Simulation summary

ωB97M-V//ωB97X-D3(BJ) gives the gas-phase abstraction Cu(P(CH3)3)(acac) + OH → Cu(CH3C(O)CHC(CH2)O)(P(CH3)3) + H2O (acac: acetylacetonate) (remark: this method missed its lab check on transition metals' reaction enthalpies) a H(products) − H(reactants) at 298 K of -93.4 kJ/mol, a reaction Gibbs energy Δ_rG at 100 °C and 1 bar of -96.4 kJ/mol, a reaction Gibbs energy Δ_rG at 200 °C and 1 bar of -97.5 kJ/mol, a reaction Gibbs energy Δ_rG at 300 °C and 1 bar of -98.7 kJ/mol and a reaction Gibbs energy Δ_rG at 400 °C and 1 bar of -100.0 kJ/mol.

CCSD(T)//ωB97X-D3(BJ) gives the gas-phase ligand-exchange reaction Ir(CH2CHCH2)(CO)3 + SiH3N(CH3)2 → Ir(N(CH3)2)(CO)3 + SiH3CH2CHCH2 (remark: not checked against measurements) a H(products) − H(reactants) at 298 K of 84.8 kJ/mol.

ωB97M-V//ωB97X-D3(BJ) gives the gas-phase ligand exchange Rh(Me-amd)(CO)2 + AlCl3 → RhCl(CO)2 + Al(Me-amd)Cl2 (Me-amd: N,N'-dimethylacetamidinate) (remark: not checked against measurements) a H(products) − H(reactants) at 298 K of -24.1 kJ/mol, a reaction Gibbs energy Δ_rG at 100 °C and 1 bar of -30.3 kJ/mol, a reaction Gibbs energy Δ_rG at 200 °C and 1 bar of -31.7 kJ/mol, a reaction Gibbs energy Δ_rG at 300 °C and 1 bar of -33.0 kJ/mol and a reaction Gibbs energy Δ_rG at 400 °C and 1 bar of -34.2 kJ/mol.

PW6B95-D3(BJ)//ωB97X-D3(BJ) gives the gas-phase protolysis of the Ru–Cp bond in Ru(C2H5)Cp(CO)2 by HBr, giving Ru(C2H5)Br(CO)2 + CpH (remark: the same calculation in ωB97M-V missed its lab check on transition metals' reaction enthalpies) a H(products) − H(reactants) at 298 K of 79.8 kJ/mol.

PW6B95-D3(BJ)//ωB97X-D3(BJ) predicts that the gas-phase protolysis Ta(CH3)2Cl2F + HF → Ta(CH3)Cl2F2 + CH4 (remark: the same calculation in ωB97M-V missed its lab check on transition metals' reaction enthalpies) has a H(products) − H(reactants) at 298 K of -179.3 kJ/mol.

r2SCAN-D4//ωB97X-D3(BJ) predicts that the formation of PtH(CH2CHCH2)2(CH3) from Pt(CH2CHCH2)2 and CH4 by gas-phase oxidative addition (remark: the same calculation in ωB97M-V missed its lab check on transition metals' reaction enthalpies; a species has a lower, rearranged form) has a H(products) − H(reactants) at 298 K of 99.7 kJ/mol.

r2SCAN-D4//ωB97X-D3(BJ) predicts that the gas-phase oxidative addition Rh(MeCp) + HBr → RhH(MeCp)Br (remark: the same calculation in ωB97M-V missed its lab check on transition metals' reaction enthalpies) has a H(products) − H(reactants) at 298 K of -264.0 kJ/mol.

PBE0-D3(BJ)//ωB97X-D3(BJ) gives the gas-phase ligand swap Nb(N(CH3)2)5 + SiH2Cl2 → Nb(N(CH3)2)4Cl + SiH2ClN(CH3)2 (remark: not checked against measurements) a H(products) − H(reactants) at 298 K of -83.1 kJ/mol.

PW6B95-D3(BJ)//ωB97X-D3(BJ) gives the gas-phase reaction Mo(N(CH3)2)4 + cyclo[NHSiH2NHSiH2] → Mo(cyclo[NSiH2NHSiH2])(N(CH3)2)3 + HN(CH3)2 (second reactant: a molecular model of a silazane ring of two Si; surface modeled: silicon nitride) (remark: not checked against measurements; a structure keeps a stray imaginary mode) a H(products) − H(reactants) at 298 K of -4.7 kJ/mol.

PW6B95-D3(BJ)//ωB97X-D3(BJ) predicts that the gas-phase reaction CoCp2 + Si(NH2)4 → Co(NH2)Cp + Si(NH2)3(cyclo[CHCHCHCHCH]) (second reactant: a molecular model of an amino group; surface modeled: silicon nitride) (remark: not checked against measurements) has a H(products) − H(reactants) at 298 K of 180.7 kJ/mol.

PW6B95-D3(BJ)//ωB97X-D3(BJ) predicts that the gas-phase ligand exchange Ru(acac)2(CO)2 + BH3 → RuH(acac)(CO)2 + BH2OC(CH3)(CHC(CH3)(O)) (acac: acetylacetonate) (remark: not checked against measurements) has a H(products) − H(reactants) at 298 K of -125.4 kJ/mol.

PBE0-D3(BJ)//ωB97X-D3(BJ) gives the ligand-exchange pathway from HfH3F + AlH3 to HfH4 + AlH2F in the gas phase (remark: not checked against measurements) a H(products) − H(reactants) at 298 K of 67.8 kJ/mol.

CCSD(T)//ωB97X-D3(BJ) predicts that the ligand-exchange pathway from WH3F3 + AlH3 to WH4F2 + AlH2F in the gas phase (remark: not checked against measurements) has a H(products) − H(reactants) at 298 K of -70.1 kJ/mol.

CCSD(T)//ωB97X-D3(BJ) gives the gas-phase proton-transfer reaction RuCl2(CO)3 + HI → RuClI(CO)3 + HCl (remark: the same calculation in ωB97M-V missed its lab check on transition metals' reaction enthalpies) a H(products) − H(reactants) at 298 K of -40.0 kJ/mol.

ωB97M-V//ωB97X-D3(BJ) predicts that the vapor-phase conversion of Ta(CH3)3Cl2 and CH3 into Ta(CH2)(CH3)2Cl2 and CH4 by an abstraction mechanism (remark: this method missed its lab check on transition metals' reaction enthalpies) has a H(products) − H(reactants) at 298 K of -31.9 kJ/mol, a reaction Gibbs energy Δ_rG at 100 °C and 1 bar of -34.7 kJ/mol, a reaction Gibbs energy Δ_rG at 200 °C and 1 bar of -35.4 kJ/mol, a reaction Gibbs energy Δ_rG at 300 °C and 1 bar of -35.9 kJ/mol and a reaction Gibbs energy Δ_rG at 400 °C and 1 bar of -36.5 kJ/mol.

PW6B95-D3(BJ)//ωB97X-D3(BJ) gives the gas-phase proton-transfer reaction Pt(CH3)I(CO)2 + HI → PtI2(CO)2 + CH4 (remark: the same calculation in ωB97M-V missed its lab check on transition metals' reaction enthalpies) a H(products) − H(reactants) at 298 K of -128.9 kJ/mol.